First-principles data

| Formula | System | Theory | Remark | Zn-O bond length (min) [angstrom] | Longest Zn–O bond length [angstrom] |
|---|---|---|---|---|---|
| hydroxylated (0001) slab of wurtzite ZnO (bridging OH: 5.6 nm⁻²) | surface Zn atom (bonded to 5 O; 1.1 Å below the adsorbate-free surface's top heavy atom) beside intact adsorbed N2H4, surface concentration Γ = 0.92 nm⁻² | r²SCAN+rVV10 | the slab has an unscreened polarization field; a bond of the surface opens | 2.00 | 2.25 |